Relaxed structures from a DFT study of a Si vacancy near the interface of HfO2/SiO2 on Si(001)

They can include metastable forms and reference structures, such as a clean host or a free molecule. Learned potentials proposed many of the starting structures, and made any amorphous part.

A periodic cell (H4Hf33O130Si121, charge -1, net moment 1 μB), relaxed in r2SCAN:
288
Lattice="10.8885 0 0 0 10.8885 0 1.0762 -0.3654 37.9438" pbc="T T T"
O 2.819 2.772 0.134
O 8.279 8.15 0.185
Si 4.002 3.891 0.306
Si 9.428 9.3 0.279
Si 1.563 1.773 0.439
Si 1.96 7.092 0.403
Si 7.167 7.009 0.512
Si 4.054 9.438 0.451
Si 7.472 1.838 0.599
Si 9.138 3.623 0.637
Si 0.191 8.179 1.579
Si 2.793 0.109 1.662
Si 8.446 0.052 1.733
Si 5.633 2.82 1.687
Si 2.995 5.507 1.738
Si 8.264 5.431 1.834
Si 5.589 8.231 1.756
Si 0.07 2.808 1.869
Si 4.223 1.452 3.043
Si 1.499 9.562 3.024
Si 1.519 4.209 3.096
Si 9.722 6.843 3.058
Si 6.98 9.617 3.067
Si 9.752 1.331 3.207
Si 6.878 4.151 3.197
Si 4.306 6.843 3.158
Si 5.581 0.066 4.42
Si 2.878 8.224 4.427
Si 8.308 8.207 4.429
Si 0.226 -0.018 4.508
Si 8.314 2.744 4.456
Si 2.89 2.841 4.455
Si 0.181 5.538 4.479
Si 5.595 5.514 4.588
Si 1.57 1.412 5.804
Si 6.937 1.415 5.801
Si 9.687 4.133 5.795
Si 1.55 6.873 5.839
Si 9.688 9.538 5.798
Si 4.257 9.566 5.816
Si 4.187 4.22 5.931
Si 6.941 6.896 5.911
Si 8.331 0.038 7.113
Si 11.072 2.766 7.139
Si 2.915 0.049 7.179
Si 5.589 2.784 7.164
Si 8.337 5.49 7.187
Si 11.038 8.185 7.163
Si 5.508 8.216 7.324
Si 2.902 5.671 7.359
Si 4.309 1.385 8.54
Si 9.669 1.41 8.47
Si 1.541 4.135 8.5
Si 6.911 4.169 8.528
Si 1.503 9.56 8.457
Si 7.026 9.574 8.503
Si 9.732 6.804 8.554
Si 4.007 7.191 9.052
Si 11.02 -0.004 9.807
Si 2.947 2.791 9.836
Si 5.702 0.023 9.879
Si 8.297 2.751 9.863
Si 11.095 5.436 9.908
Si 5.555 5.549 9.928
Si 8.357 8.177 9.876
Si 1.785 6.828 10.939
Si 4.397 9.265 10.893
Si 1.592 1.32 11.042
Si 9.706 4.047 11.194
Si 9.739 9.505 11.248
Si 7.045 1.34 11.279
Si 4.329 4.079 11.292
Si 7.037 6.778 11.254
Si 3.011 10.757 12.199
Si 11.103 2.606 12.413
Si 11.236 8.097 12.419
Si 2.954 5.513 12.545
Si 5.688 2.68 12.648
Si 8.381 5.409 12.587
Si 5.704 8.175 12.579
Si 8.357 -0.072 12.675
Si 1.555 4.02 13.682
Si 1.703 9.541 13.675
Si 4.26 1.184 13.781
Si 9.808 1.292 13.901
Si 9.815 6.798 13.859
Si 7.023 4.071 14.024
Si 4.279 6.892 13.991
Si 7.023 9.46 14.129
Si 2.646 2.442 14.985
Si 10.963 5.152 15.043
Si 0.586 0.13 15.098
Si 8.757 2.935 15.172
Si 3.31 8.733 15.178
Si 5.105 10.37 15.189
Si 5.885 5.753 15.265
Si 8.296 7.821 15.401
O 1.583 1.339 15.572
O 9.858 4.067 15.671
O 7.127 6.721 15.711
H 0.86 5.77 16.136
O 3.117 3.228 16.346
O 8.23 2.147 16.515
O 11.232 10.194 16.51
H 5.336 -0.018 16.578
O 5.148 5.428 16.695
O 2.531 8.625 16.666
O 8.948 8.055 16.917
Si 1.316 9.33 17.494
Si 2.636 3.333 17.886
O 6.535 3.569 17.854
Si 7.899 2.708 17.989
O 1.114 3.943 18.039
O 10.071 5.886 17.989
Si 5.347 4.643 18.076
Si 9.822 7.48 18.158
O 11.259 8.221 18.207
O 9.269 3.443 18.505
O 2.707 1.868 18.55
O 3.865 4.17 18.573
Si 10.552 4.463 18.615
O 1.967 10.238 18.676
O 7.453 1.525 18.98
O 5.947 5.555 19.283
Si 2.079 0.74 19.497
O 9.041 7.729 19.604
O 0.582 1.273 19.878
O 6.675 10.083 19.984
O 10.772 4.709 20.198
Si 7.543 0.558 20.252
O 9.138 0.261 20.441
Si 6.391 5.18 20.791
O 2.934 0.575 20.863
Si 10.407 1.036 21.043
O 7.842 4.538 21.079
Si 9.216 7.985 21.196
Hf 6.008 8.799 21.298
O 5.294 4.151 21.441
O 6.379 6.654 21.499
O 10.371 8.956 21.589
O 7.088 1.216 21.651
O 3.265 5.762 21.666
Hf 9.744 4.471 21.792
O 10.043 2.418 21.894
O 4.155 8.238 21.887
O 7.867 8.556 22.025
O 9.341 6.578 22.062
O 2.854 3.149 22.165
Si 3.898 4.367 22.192
O 1.557 7.698 22.154
O 11.061 0.286 22.33
Si 3.022 7.189 22.371
O 5.415 10.271 22.574
Hf 3.143 1.04 22.768
O 11.296 4.816 23.141
Hf 0.699 9.24 23.12
Hf 7.59 6.629 23.309
O 2.593 9.962 23.286
Hf 6.582 0.855 23.531
O 4.901 1.954 23.573
O 1.596 1.822 23.733
O 6.473 5.011 23.825
Hf 10.44 1.55 23.945
O 3.846 4.6 23.852
O 8.864 4.87 23.947
O 8.414 1.988 24.009
O 3.352 7.21 24.047
O 5.888 7.616 24.033
Hf 4.447 9.196 24.12
Hf 1.848 3.835 24.173
Hf 10.429 6.04 24.726
O 11.462 7.838 24.659
O 10.637 10.616 24.733
O 8.724 7.455 24.776
O 6.218 10.156 24.897
Hf 7.51 3.615 25.013
Hf 5.044 5.932 24.986
O 3.715 0.345 25.063
O 11.001 3.076 25.258
O 6.58 1.683 25.541
O 1.378 5.489 25.463
Hf 4.539 2.206 25.711
O 2.716 3.021 25.904
O 5.589 4.02 25.936
Hf 2.156 7.326 26.012
O 3.714 8.78 26.026
O 6.693 6.291 26.331
O 3.758 6.032 26.51
O 8.603 9.781 26.519
O 9.787 6.011 26.604
Hf 6.822 -0.226 26.758
Hf 8.299 7.596 26.774
Hf 10.523 10.435 26.79
O 1.455 0.788 26.856
O 7.993 3.773 26.909
O 1.281 9.133 26.869
Hf 3.021 10.485 26.902
O 9.921 1.466 27.045
Hf 0.937 2.727 27.161
O 4.687 0.911 27.354
O 6.488 8.843 27.565
Hf 6.506 4.932 27.896
O 9.973 7.96 28.015
O 1.941 6.916 28.07
O 7.259 1.153 28.195
O 10.386 3.931 28.204
O 2.235 3.806 28.324
Hf 8.873 2.512 28.386
O 4.9 3.696 28.468
Hf 3.379 5.484 28.501
O 8.023 6.19 28.548
Hf 9.955 5.873 28.753
O 5.22 6.413 28.853
O 2.772 9.736 28.87
O 10.616 10.348 28.876
Hf 0.831 8.529 28.981
Hf 5.588 1.898 29.214
O 0.914 1.885 29.354
O 7.294 3.489 29.41
Hf 5.753 8.355 29.395
O 5.4 10.518 29.674
O 3.715 1.533 29.9
O 11.063 6.957 30.114
Hf 2.342 2.994 30.212
O 9.271 1.898 30.278
O 2.889 5.135 30.385
O 7.367 8.233 30.376
Hf 3.592 10.389 30.53
Hf 10.889 0.507 30.592
O 9.53 4.686 30.743
O 4.395 8.5 30.897
O 0.915 9.382 30.89
O 5.838 2.528 31.247
Hf 7.918 3.269 31.405
O 1.93 0.882 31.61
O 1.043 3.71 31.666
Si 7.7 8.425 31.947
Si 10.565 4.528 31.968
O 3.491 3.407 32.075
O 7.058 4.95 32.085
O 9.163 7.859 32.195
Hf 11.155 7.895 32.156
O 9.87 0.114 32.284
O 2.384 7.237 32.264
O 7.457 9.97 32.329
Si 4.819 2.624 32.526
Hf 2.505 5.209 32.477
O 7.798 1.726 32.625
O 11.226 5.841 32.627
O 3.191 9.863 32.705
O 6.491 7.61 32.762
Si 8.399 0.27 32.939
O 4.243 1.139 32.885
O 4.71 5.969 32.949
Si 2.728 0.501 33.004
Hf 4.042 7.979 32.972
O 9.741 3.622 33.071
Si 6.361 5.958 33.105
O 5.42 3.341 33.859
O 11.164 8.75 33.938
O 1.903 0.806 34.321
O 2.426 5.235 34.434
O 7.164 5.858 34.519
O 8.246 0.101 34.561
Si 9.959 3.469 34.74
O 3.396 7.649 34.821
O 11.484 2.909 35.072
O 9.229 7.494 35.243
O 8.755 2.545 35.252
O 3.461 2.564 35.326
O 9.616 4.946 35.283
Si 5.088 2.825 35.395
Si 10.724 8.17 35.377
O 6.172 1.594 35.523
Si 1.931 1.98 35.458
Si 8.459 6.088 35.493
Si 2.421 6.489 35.46
Si 7.786 1.275 35.578
O 11.796 7.009 35.72
O 5.413 3.83 36.633
O 10.778 9.247 36.616
O 1.835 1.295 36.918
O 2.843 5.937 36.925
O 7.839 6.019 36.988
O 8.129 0.832 37.079
H 10.677 3.673 37.238
H 5.77 9.641 37.175
O 4.025 7.958 37.91

A periodic cell (H4Hf33O130Si121, charge -1, net moment 3 μB), relaxed in r2SCAN:
288
Lattice="10.8885 0 0 0 10.8885 0 1.0762 -0.3654 37.9438" pbc="T T T"
O 2.863 2.736 0.114
O 8.324 8.116 0.169
Si 4.043 3.86 0.29
Si 9.468 9.271 0.268
Si 1.604 1.742 0.424
Si 2.011 7.058 0.384
Si 4.107 9.396 0.428
Si 7.212 6.976 0.502
Si 7.518 1.804 0.576
Si 9.189 3.585 0.611
Si 2.834 0.063 1.628
Si 0.247 8.154 1.551
Si 8.489 0.022 1.718
Si 5.68 2.784 1.659
Si 3.038 5.47 1.723
Si 5.639 8.197 1.744
Si 8.323 5.394 1.808
Si 0.115 2.777 1.857
Si 4.275 1.394 2.999
Si 9.8 6.801 3.02
Si 1.535 9.538 3.009
Si 1.573 4.169 3.083
Si 4.35 6.809 3.138
Si 7.037 9.574 3.053
Si 9.793 1.302 3.193
Si 6.933 4.111 3.165
Si 5.63 0.022 4.395
Si 8.36 2.711 4.445
Si 2.945 2.772 4.408
Si 2.913 8.192 4.397
Si 8.398 8.168 4.383
Si 0.261 -0.04 4.502
Si 0.248 5.507 4.47
Si 5.649 5.467 4.545
Si 1.614 1.388 5.795
Si 6.984 1.365 5.783
Si 9.747 4.101 5.779
Si 1.625 6.838 5.837
Si 7.036 6.846 5.828
Si 4.291 9.526 5.784
Si 9.734 9.503 5.798
Si 4.241 4.142 5.861
Si 8.353 -0.009 7.119
Si 5.639 2.741 7.131
Si 0.241 2.759 7.143
Si 2.951 0.017 7.158
Si 8.39 5.453 7.16
Si 5.599 8.135 7.177
Si 0.214 8.165 7.157
Si 3.054 5.619 7.275
Si 4.318 1.383 8.517
Si 9.723 1.37 8.457
Si 6.975 4.11 8.496
Si 1.619 4.173 8.466
Si 9.748 6.811 8.53
Si 1.595 9.505 8.501
Si 6.997 9.519 8.483
Si 3.021 8.083 9.735
Si 11.06 -0.026 9.814
Si 8.341 2.714 9.838
Si 2.956 2.796 9.824
Si 5.559 5.505 9.762
Si 5.687 0.011 9.857
Si 11.113 5.446 9.872
Si 8.353 8.171 9.864
Si 1.565 1.379 11.053
Si 4.329 9.487 11.136
Si 4.335 4.128 11.23
Si 9.687 4.088 11.175
Si 1.617 6.84 11.17
Si 6.946 6.792 11.167
Si 9.703 9.531 11.246
Si 7.022 1.355 11.267
Si 2.967 0.062 12.366
Si 11.063 2.655 12.416
Si 8.323 5.464 12.539
Si 11.117 8.167 12.55
Si 5.67 2.73 12.631
Si 2.965 5.513 12.574
Si 5.672 8.173 12.598
Si 8.328 -0.042 12.679
Si 1.532 4.043 13.694
Si 1.666 9.603 13.73
Si 4.275 1.302 13.899
Si 9.784 1.323 13.911
Si 9.726 6.813 13.903
Si 7.011 4.118 14.003
Si 4.251 6.912 14.027
Si 6.994 9.474 14.13
Si 2.624 2.511 15.043
Si 10.931 5.181 15.048
Si 0.56 0.186 15.148
Si 8.727 2.972 15.167
Si 3.278 8.767 15.205
Si 5.089 10.395 15.219
Si 5.851 5.764 15.29
Si 8.236 7.841 15.438
O 1.566 1.393 15.611
O 9.843 4.083 15.679
O 7.059 6.759 15.77
H 0.822 5.812 16.139
O 3.062 3.322 16.393
O 8.172 2.199 16.507
H 5.362 -0.059 16.622
O 11.199 10.255 16.561
O 5.118 5.4 16.71
O 2.492 8.652 16.685
O 8.906 8.098 16.939
Si 1.284 9.363 17.521
Si 2.592 3.383 17.934
O 6.474 3.55 17.921
Si 7.863 2.721 17.999
O 10.027 5.92 17.994
O 1.069 3.98 18.072
Si 5.309 4.652 18.112
Si 9.784 7.513 18.175
O 11.221 8.253 18.224
O 9.225 3.474 18.508
O 2.677 1.903 18.565
O 3.822 4.212 18.63
Si 10.502 4.499 18.63
O 1.958 10.259 18.698
O 7.467 1.501 18.965
O 5.932 5.583 19.293
Si 2.063 0.765 19.511
O 9.008 7.753 19.622
O 11.451 1.288 19.888
O 6.666 10.083 19.988
O 10.727 4.746 20.21
Si 7.534 0.558 20.254
O 9.126 0.26 20.463
Si 6.381 5.194 20.799
O 2.925 0.596 20.87
Si 10.394 1.042 21.056
O 7.827 4.543 21.084
Si 9.198 7.998 21.214
Hf 5.999 8.804 21.305
O 5.282 4.161 21.441
O 6.375 6.665 21.511
O 7.069 1.228 21.644
O 10.361 8.962 21.599
O 3.253 5.768 21.667
Hf 9.721 4.476 21.812
O 10.034 2.426 21.904
O 4.146 8.242 21.892
O 7.854 8.572 22.048
O 9.323 6.588 22.074
O 2.844 3.155 22.171
Si 3.887 4.374 22.193
O 1.548 7.705 22.157
O 11.055 0.292 22.337
Si 3.012 7.194 22.375
O 5.4 10.28 22.575
Hf 3.14 1.044 22.777
O 11.289 4.822 23.146
Hf 0.692 9.245 23.127
Hf 7.582 6.639 23.324
O 2.586 9.966 23.29
Hf 6.576 0.86 23.529
O 4.896 1.962 23.579
O 1.591 1.824 23.739
O 6.468 5.015 23.823
O 3.839 4.608 23.853
Hf 10.435 1.552 23.955
O 8.408 1.99 24.007
O 8.858 4.874 23.953
O 5.88 7.621 24.043
O 3.345 7.215 24.05
Hf 4.44 9.202 24.124
Hf 1.843 3.838 24.174
Hf 10.427 6.042 24.731
O 11.459 7.839 24.664
O 10.634 10.614 24.735
O 8.725 7.46 24.785
O 6.22 10.157 24.892
Hf 7.503 3.616 25.013
Hf 5.04 5.932 24.987
O 3.716 0.343 25.064
O 10.998 3.08 25.261
O 6.577 1.682 25.542
O 1.377 5.49 25.466
Hf 4.538 2.205 25.717
O 2.715 3.021 25.902
O 5.586 4.019 25.934
Hf 2.155 7.325 26.012
O 3.715 8.78 26.03
O 6.697 6.283 26.328
O 3.757 6.03 26.509
O 8.603 9.779 26.522
O 9.788 6.006 26.608
Hf 6.82 -0.232 26.755
Hf 8.298 7.594 26.781
Hf 10.523 10.43 26.791
O 1.456 0.783 26.851
O 7.995 3.767 26.907
O 1.281 9.129 26.87
Hf 3.021 10.481 26.907
O 9.924 1.461 27.038
Hf 0.939 2.723 27.161
O 4.691 0.902 27.354
O 6.491 8.832 27.559
Hf 6.509 4.925 27.895
O 9.973 7.955 28.019
O 1.946 6.914 28.072
O 7.264 1.145 28.19
O 10.389 3.924 28.201
O 2.24 3.802 28.321
Hf 8.876 2.505 28.382
O 4.904 3.683 28.462
Hf 3.38 5.481 28.498
O 8.023 6.183 28.549
Hf 9.955 5.865 28.753
O 5.224 6.402 28.849
O 2.773 9.731 28.871
O 10.62 10.343 28.875
Hf 0.833 8.521 28.981
Hf 5.596 1.89 29.21
O 0.924 1.878 29.348
O 7.3 3.481 29.406
Hf 5.762 8.343 29.392
O 5.41 10.503 29.667
O 3.724 1.52 29.895
O 11.069 6.945 30.111
Hf 2.354 2.983 30.205
O 9.279 1.89 30.272
O 2.903 5.123 30.382
O 7.376 8.215 30.37
Hf 3.605 10.377 30.528
Hf 10.899 0.499 30.588
O 9.539 4.676 30.738
O 4.403 8.486 30.89
O 0.918 9.371 30.887
O 5.848 2.515 31.239
Hf 7.928 3.256 31.401
O 1.941 0.867 31.605
O 1.053 3.697 31.656
Si 7.71 8.411 31.94
Si 10.575 4.514 31.961
O 3.502 3.391 32.071
O 7.07 4.939 32.077
O 9.172 7.848 32.192
Hf 11.165 7.879 32.151
O 9.879 0.103 32.276
O 2.395 7.221 32.258
O 7.464 9.959 32.313
Si 4.83 2.607 32.518
Hf 2.514 5.194 32.471
O 7.805 1.712 32.619
O 11.236 5.825 32.622
O 3.202 9.845 32.697
O 6.501 7.598 32.758
Si 8.407 0.255 32.927
O 4.256 1.12 32.871
O 4.723 5.954 32.945
Si 2.74 0.484 32.997
Hf 4.053 7.962 32.967
O 9.753 3.602 33.061
Si 6.374 5.945 33.101
O 5.439 3.319 33.849
O 11.183 8.732 33.932
O 1.919 0.785 34.316
O 2.439 5.214 34.425
O 8.259 0.077 34.546
O 7.182 5.842 34.511
Si 9.978 3.446 34.73
O 3.409 7.629 34.814
O 11.504 2.889 35.057
O 8.777 2.52 35.242
O 9.249 7.474 35.233
O 3.482 2.545 35.313
O 9.635 4.924 35.271
Si 1.952 1.962 35.45
Si 5.11 2.803 35.385
Si 10.744 8.149 35.37
O 6.193 1.571 35.515
Si 8.481 6.067 35.483
Si 2.437 6.465 35.453
Si 7.807 1.25 35.568
O 11.814 6.986 35.714
O 5.441 3.812 36.618
O 10.806 9.23 36.605
O 1.863 1.275 36.909
O 2.864 5.904 36.911
O 7.867 5.994 36.979
O 8.162 0.795 37.061
H 10.735 3.633 37.214
H 5.826 9.604 37.156
O 4.1 7.898 37.877

A periodic cell (H4Hf33O130Si121, charge -2), relaxed in r2SCAN:
288
Lattice="10.8885 0 0 0 10.8885 0 1.0762 -0.3654 37.9438" pbc="T T T"
O 2.802 2.695 0.108
O 8.253 8.061 0.154
Si 3.997 3.796 0.329
Si 9.396 9.213 0.303
Si 1.55 1.694 0.435
Si 1.925 7.002 0.425
Si 7.138 6.929 0.516
Si 4.024 9.337 0.452
Si 7.451 1.737 0.611
Si 9.113 3.524 0.63
Si 2.761 0.008 1.644
Si 0.142 8.087 1.608
Si 5.608 2.683 1.71
Si 2.991 5.423 1.741
Si 8.24 5.337 1.815
Si 5.568 8.147 1.766
Si 8.405 10.838 1.766
Si 10.938 2.72 1.86
Si 1.458 9.487 3.02
Si 4.211 1.273 3.059
Si 1.51 4.119 3.075
Si 9.65 6.752 3.091
Si 6.949 9.504 3.124
Si 9.734 1.246 3.207
Si 6.875 4.04 3.181
Si 4.291 6.764 3.171
Si 2.877 2.703 4.388
Si 2.854 8.176 4.408
Si 8.3 2.641 4.468
Si 0.166 5.453 4.452
Si 8.217 8.081 4.533
Si 0.185 10.789 4.524
Si 5.522 10.76 4.524
Si 5.609 5.41 4.559
Si 6.923 1.287 5.809
Si 1.554 1.352 5.785
Si 4.185 4.062 5.807
Si 9.7 4.05 5.776
Si 1.546 6.795 5.778
Si 9.649 9.451 5.831
Si 4.218 9.31 5.979
Si 6.793 6.763 6.058
Si 2.925 0.02 7.133
Si 0.224 2.746 7.14
Si 5.623 2.733 7.129
Si 3.101 5.667 7.139
Si 8.38 5.42 7.16
Si 0.202 8.148 7.151
Si 8.242 10.776 7.178
Si 4.971 7.511 7.806
Si 9.69 1.33 8.44
Si 1.67 4.213 8.399
Si 4.321 1.368 8.507
Si 7.01 4.074 8.506
Si 9.74 6.808 8.523
Si 6.829 9.346 8.485
Si 1.573 9.543 8.481
Si 5.693 5.677 9.617
Si 3.205 8.244 9.583
Si 5.751 0.04 9.846
Si 11.076 0.009 9.802
Si 8.389 2.717 9.829
Si 3.002 2.85 9.778
Si 0.291 5.481 9.823
Si 8.382 8.215 9.858
Si 1.605 1.43 11.012
Si 1.766 6.893 11.03
Si 9.751 4.12 11.138
Si 4.414 4.25 11.104
Si 7.04 6.815 11.177
Si 4.383 9.577 11.15
Si 9.752 9.558 11.229
Si 7.074 1.385 11.256
Si 3.002 0.132 12.352
Si 11.114 2.695 12.388
Si 5.722 2.821 12.55
Si 8.409 5.495 12.531
Si 3.041 5.57 12.509
Si 11.233 8.201 12.459
Si 5.73 8.209 12.569
Si 8.382 -0.013 12.663
Si 1.599 4.094 13.641
Si 1.717 9.645 13.702
Si 4.336 1.384 13.847
Si 9.836 1.364 13.887
Si 9.833 6.857 13.855
Si 7.07 4.153 13.973
Si 4.312 6.956 14.002
Si 7.048 9.512 14.106
Si 2.68 2.56 15.001
Si 11 5.215 15.018
Si 0.612 0.228 15.117
Si 8.782 3.012 15.141
Si 3.339 8.821 15.17
Si 5.145 10.463 15.17
Si 5.924 5.803 15.254
Si 8.312 7.882 15.391
O 1.63 1.432 15.573
O 9.903 4.123 15.656
O 7.149 6.783 15.731
H 0.89 5.822 16.126
O 3.097 3.362 16.372
O 8.228 2.243 16.493
O 11.256 10.313 16.549
H 5.405 0.017 16.575
O 5.203 5.438 16.691
O 2.553 8.709 16.663
O 8.967 8.132 16.912
Si 1.339 9.409 17.491
Si 2.632 3.42 17.909
O 6.504 3.554 17.931
Si 7.907 2.748 17.982
O 10.082 5.96 17.994
O 1.109 4.011 18.074
Si 5.356 4.68 18.086
Si 9.84 7.556 18.149
O 11.276 8.298 18.205
O 9.257 3.517 18.505
O 2.715 1.947 18.562
O 3.863 4.255 18.602
Si 10.542 4.533 18.617
O 2.007 10.294 18.688
O 7.534 1.521 18.955
O 5.972 5.601 19.285
Si 2.101 0.8 19.494
O 9.061 7.791 19.606
O 0.595 1.311 19.881
O 6.697 10.107 19.982
Si 7.571 0.58 20.245
O 10.755 4.768 20.207
O 9.158 0.271 20.478
Si 6.398 5.205 20.791
O 2.957 0.628 20.861
Si 10.432 1.059 21.05
O 7.843 4.558 21.097
Si 9.222 8.014 21.202
Hf 6.02 8.82 21.286
O 5.295 4.176 21.434
O 6.384 6.676 21.509
O 7.092 1.248 21.635
O 10.37 8.982 21.624
O 3.268 5.786 21.665
Hf 9.746 4.493 21.8
O 10.062 2.44 21.903
O 4.17 8.258 21.898
O 7.869 8.579 22.03
O 9.342 6.602 22.062
O 2.855 3.175 22.17
Si 3.901 4.391 22.189
O 1.569 7.725 22.155
O 11.104 0.313 22.331
Si 3.032 7.211 22.374
O 5.433 10.286 22.568
Hf 3.151 1.063 22.768
O 11.306 4.837 23.148
Hf 0.714 9.262 23.131
Hf 7.597 6.646 23.312
O 2.612 9.984 23.285
Hf 6.595 0.874 23.519
O 4.909 1.967 23.573
O 1.611 1.843 23.747
O 3.855 4.623 23.849
O 6.483 5.025 23.824
Hf 10.454 1.568 23.948
O 8.426 2.002 24.004
O 8.873 4.887 23.95
O 5.899 7.628 24.048
O 3.361 7.228 24.05
Hf 4.463 9.214 24.119
Hf 1.861 3.854 24.179
Hf 10.438 6.054 24.732
O 11.475 7.851 24.665
O 10.647 10.629 24.73
O 8.734 7.465 24.783
O 6.237 10.17 24.887
Hf 7.519 3.626 25.014
Hf 5.056 5.943 24.989
O 3.732 0.352 25.072
O 11.009 3.09 25.262
O 6.591 1.693 25.536
O 1.388 5.502 25.47
Hf 4.55 2.209 25.718
O 2.73 3.032 25.905
O 5.599 4.027 25.932
Hf 2.171 7.335 26.016
O 3.729 8.79 26.029
O 6.706 6.29 26.334
O 3.769 6.037 26.51
O 8.617 9.781 26.522
O 9.796 6.012 26.608
Hf 6.833 -0.227 26.753
O 1.469 0.79 26.849
Hf 8.308 7.596 26.783
Hf 10.536 10.438 26.79
O 8.003 3.772 26.91
O 1.292 9.135 26.874
Hf 3.035 10.487 26.913
O 9.933 1.467 27.041
Hf 0.946 2.728 27.163
O 4.706 0.907 27.356
O 6.497 8.844 27.563
Hf 6.515 4.926 27.897
O 9.978 7.954 28.027
O 1.961 6.923 28.075
O 7.273 1.149 28.19
O 10.395 3.929 28.203
O 2.243 3.803 28.322
Hf 8.883 2.508 28.389
O 4.91 3.688 28.459
Hf 3.386 5.481 28.503
O 8.028 6.184 28.551
Hf 9.958 5.865 28.762
O 5.228 6.406 28.85
O 2.779 9.74 28.881
O 10.626 10.345 28.87
Hf 0.836 8.52 28.99
Hf 5.6 1.893 29.214
O 0.92 1.88 29.345
O 7.301 3.479 29.409
Hf 5.755 8.348 29.394
O 5.417 10.514 29.677
O 3.723 1.526 29.888
O 11.077 6.937 30.111
Hf 2.349 2.983 30.209
O 9.281 1.889 30.274
O 2.903 5.119 30.383
O 7.365 8.202 30.37
Hf 3.614 10.385 30.539
Hf 10.896 0.495 30.591
O 9.533 4.674 30.741
O 4.402 8.491 30.896
O 0.897 9.365 30.894
O 5.839 2.517 31.244
Hf 7.923 3.252 31.412
O 1.935 0.862 31.596
O 1.043 3.694 31.658
Si 7.698 8.395 31.942
Si 10.564 4.509 31.97
O 3.491 3.384 32.074
O 7.051 4.932 32.07
O 9.16 7.827 32.182
Hf 11.152 7.878 32.172
O 9.87 0.094 32.271
O 2.381 7.219 32.264
O 7.459 9.945 32.307
Si 4.819 2.601 32.526
Hf 2.506 5.189 32.48
O 7.794 1.695 32.608
O 11.225 5.82 32.627
O 3.183 9.837 32.701
O 4.244 1.105 32.85
O 6.489 7.587 32.76
Si 8.398 0.241 32.928
O 4.704 5.947 32.937
Si 2.724 0.478 32.996
Hf 4.033 7.955 32.988
O 9.734 3.595 33.061
Si 6.355 5.933 33.1
O 5.419 3.302 33.864
O 11.137 8.729 33.947
O 1.891 0.777 34.303
O 2.429 5.198 34.426
O 8.246 0.056 34.542
O 7.152 5.819 34.508
Si 9.953 3.427 34.742
O 3.389 7.602 34.823
O 11.484 2.876 35.05
O 8.752 2.49 35.232
O 9.21 7.447 35.228
O 3.46 2.516 35.306
O 9.6 4.903 35.275
Si 5.089 2.77 35.404
Si 10.701 8.13 35.388
O 6.172 1.534 35.498
Si 1.926 1.941 35.457
Si 8.442 6.043 35.498
Si 2.407 6.441 35.471
Si 7.787 1.219 35.578
O 11.779 6.963 35.683
O 5.42 3.754 36.649
O 10.759 9.186 36.635
O 1.825 1.238 36.899
O 2.796 5.867 36.927
O 7.806 5.958 36.976
O 8.131 0.758 37.064
H 10.638 3.537 37.213
H 5.733 9.53 37.164
O 3.995 7.854 37.907
